LAK on r²SCAN geometries run on amorphous InGaZnO4 cooled from the melt at 270 K/ps, O atom (bonded to 1 In and 3 Zn; 2.47 Å from the defect) at interstitial H (charge -1; as H on metal; nearest metals Ga at 1.7 Å, Zn at 1.8 Å, Zn at 2.6 Å, In at 3.0 Å and Ga at 3.1 Å) (remark: such values missed their lab check; a learned potential made the glass; usually not the lowest form at this charge) finished: ¹⁷O C_Q = -2.19 MHz